Simulation summary

Dy2ZrS4 (No. 65), wavelength: 555, thickness: 200 / PBEsol / contrast of the reflectance between polarisations at 555 nm 8 points
ScAlB4 (No. 191), wavelength: 555, thickness: 10 / PBEsol / contrast of the reflectance between polarisations at 555 nm 5 points
rutile-type osmium dioxide / r²SCAN / contrast of the reflectance between polarisations at 555 nm 2 points
CsRbAu (Cmcm), wavelength: 555, thickness: 200 / PBEsol / contrast of the reflectance between polarisations at 555 nm 33 points